Simulation summary

CaYb(CN2)Br2 in Cm; DFT-r2SCAN; electron effective mass 1.40 electron masses
ordered Sr1.5Ca0.5NCl in Cm; DFT-r2SCAN; electron mass (along b) 0.55 m_e; electron mass (at 6° from [10−1]) 0.56 m_e; electron mass (at 29° from the normal to the ab plane) 0.61 m_e
PdZn3 in I4/mmm; DFT-r2SCAN; shear modulus 45.0 GPa; Young's modulus 121 GPa; Poisson ratio 0.35; density 9.05 g/cm³; hydrostatic bulk modulus 132 GPa; universal anisotropy index 4.4
CrSiZr in I4/mmm; DFT-r2SCAN; unscreened plasma energy of free electrons 3.39 eV; least unscreened plasma energy over polarisations 2.42 eV; lowest plasmon 17.66 eV; sunlight absorbed by an opaque piece 47 %; daylight through a 10 nm film 26 %; width of hyperbolic range 0.00 eV